crystal	system	functional	remark	q_Bader(I, reacting atom) at the TS [e]
Ru(0001) with 1.0 I per nm² on its terrace	etch step *Ru + *I → RuI(g) (the Ru is an adatom, and takes I from the terrace), 1.01 nm² cell	r²SCAN+rVV10	the saddle covers only part of the step	-0.24